Calculated properties

rSCAN gives ordered W0.5Mo0.5N (P-3m1) (-0.5% biaxial strain parallel to (0001)) a calculated energy gap of 0.0 eV.